First-principles data

Compound, System, Functional, Remark, ¹⁷O QCC (C_Q) [MHz]
reduced-density amorphous InGaZnO4 (ρ = 4.75 g cm⁻³), "O atom (bonded to 1 In and 2 Zn; 2.98 Å from the defect) at interstitial H (charge +1; as a hydroxyl; nearest metals Zn at 2.4 Å, Ga at 2.5 Å, Zn at 2.7 Å, Zn at 3.3 Å and Zn at 3.3 Å)", HSE06 on r2SCAN geometries, such values missed their lab check; a learned potential made the glass; includes a lasting rearrangement of the glass, 5.93